DFT results

Formula	Symmetry	System	Method	Remark	Result	observed
Ni₂ZrHfGe₄	P4mm	tungsten on the zirconium site, 1-in-4 replacement	LDA	-	density of states within about 0.4 eV of the Fermi energy 0.625 states/eV per atom	-
LaAuZn2Ge	I4mm	(100) surface, 6.3 Å film	AM05	doubtful: it includes the strain energy of another functional's geometry	surface energy γ 1.40 J m-2	-
TaMn	Pm-3m	(110) surface, 8.6 Å film	r²SCAN	-	avg. NN distance rNN 2.635 Å; film thickness (nucleus to nucleus) 6.550 Å; shortest interatomic distance 2.633 Å	-
W₂Ti₂C₃	R3m	neutral tungsten on the titanium site (6-fold site), relative to the pure elements, supercell of 28 atoms	MS1	doubtful: it includes the strain energy of another functional's geometry	defect formation enthalpy ΔHf 1.72 eV	-
In₂AuBaSi	I4mm	-	PET-MAD-S 1.6 (machine-learned potential)	-	polycrystalline shear modulus in the Voigt-Reuss-Hill approximation 30.11 GPa; E_VRH 77.06 GPa; elastic modulus C11 88.95 GPa; elastic modulus C12 37.29 GPa; elastic modulus C13 45.30 GPa; elastic modulus C33 91.66 GPa	-
FeTi₄	I4/m	(110) face, 15.0 Å thick layer	EAM (force field)	-	surface energy γ 1.51 J m-2	-
Fe	-	film, in (0001) orientation,, around 8 angstroms thick, outermost iron swapped out for nickel	GGA-PBEsol	-	density of states within about 0.2 eV of the Fermi energy 0.933 states/eV per atom; spin polarisation of the electronic states near the Fermi level -1.57 %	-
LaSeS	Cm	-	MACE-MPA-0+D3(BJ) (machine-learned potential)	-	polycrystalline shear modulus in the Voigt-Reuss-Hill approximation 21.80 GPa; E_VRH 57.45 GPa; maximum phonon frequency at Γ (simulation cell) 350.7 cm-1; enthalpy of mixing ΔH_mix from the Immm end members LaSe₂ and LaS₂ 27.16 meV/atom; νH 0.318; polycrystalline longitudinal sound velocity 3.974 km s⁻¹	-
Zr8NO2	-	(10-10) film, about 12 Å thick (on the ordered crystal's own axes), with Se for the outermost O	r²SCAN	-	density of states within about 0.2 eV of the Fermi energy 0.823 states/eV per atom	-
AgLaBaO₄	I4mm	-	GGA-PBEsol	doubtful: it relaxed to a cell whose proportions differ from the given one's by over 8%	density of states within about 0.4 eV of the Fermi energy 0.227 states/eV per atom	-
ScSeCl	Pmmn	sheet, 1 layer	LDA	doubtful: it includes the strain energy of another functional's geometry	E_form -2.06 eV/atom	-
Al₂In₄As₅Sb	P3m1	-	r²SCAN	-	lattice parameter a 4.266 Å; lattice parameter c 21.03 Å	-
Y₃SbO₇	Cmcm	scandium on the yttrium site (8-fold site), 1-in-12 replacement	r²SCAN+rVV10	-	substitutional energy 1.16 eV	-
Mg15Rh3Cu2Hg	C2/m	-	SOGGA	-	E_form -0.11 eV/atom	-
IrPdSi	F-43m	neutral Ir-on-Si antisite, 48-atom cell	r²SCAN	-	average outward relaxation of the first-neighbor shell around the defect 0.082 Å; largest displacement of a host atom 0.107 Å	-
LaCoC2	Amm2	Ru substituting for Co, 1 in 8	MGGAC	-	density of states within about 0.4 eV of the Fermi energy 0.408 states/eV per atom	-
β′-MoO₃	P2₁/c	cobalt on the molybdenum site (site 1 of 2), 1-in-8 replacement	HSE	-	computed max. energy gap near EF 2.135 eV; computed gap between the highest occupied and lowest unoccupied levels 2.135 eV; total magnetic moment per cell 3 Bohr magnetons; largest local spin magnetic moment μ_spin 0.723 Bohr magnetons	undoped MoO3 (α, orthorhombic): band gap = 3.0 eV (bulk, approximate value)
Zn₄SSePo₂	I4̄2m	-	LDA	-	volume per atom 25.5 A^3/atom	-
YCu4AlGa	I-4m2	-	LDA	doubtful: it includes the strain energy of another functional's geometry	enthalpy of mixing ΔH_mix from the I4/mmm end members YCu₄Al₂ and YCu₄Ga₂ -4.356 meV/atom	-
GaPt₄Sc₅	P4/mmm	-	OFR2	-	density of states within about 0.4 eV of the Fermi energy 0.580 states/eV per atom	-
Y2Nb2C3	C2/m	-	MACE-MPA-0 (machine-learned potential)	-	polycrystalline shear modulus in the Voigt-Reuss-Hill approximation 76.63 GPa; E_VRH 190.3 GPa; νH 0.242; polycrystalline longitudinal sound velocity 6.117 km s⁻¹; shear sound speed (polycrystalline) 3.570 km s⁻¹; ΘD (elastic) 470.1 K	-
CuCNS	P6₃mc	tungsten on the copper site, 1-in-8 replacement	r²SCAN	-	total magnetic moment per cell 0.999 Bohr magnetons; largest local spin magnetic moment μ_spin 0.359 Bohr magnetons	-
GaNi₂Si	P4/mmm	(110) face, 7.9 Å thick layer	WC	-	WF 4.85 eV	-
CoTl2GeO6	R3	Pb substituting for Tl (site 2 of 2), 1 in 8	r²SCAN	doubtful: two programs disagree under PBEsol	density of states within about 0.4 eV of the Fermi energy 0.211 states/eV per atom; spin polarisation of the electronic states near the Fermi level -82.42 %; total magnetic moment per cell 13 Bohr magnetons	-